Calculated properties

Q: What does WC give for Mn₂IrRh₂PtAl₂ (P4̄m2)?
A: The density of states within about 0.4 eV of the Fermi level is 0.384 states/eV per atom, the spin polarisation near the Fermi level is 41.60 % and the largest spin moment on one atom is 3.543 μB.